Simulation summary

Ni5Be4Si2 in Immm was studied in r²SCAN, where its volume equals 9.8 Å³/atom.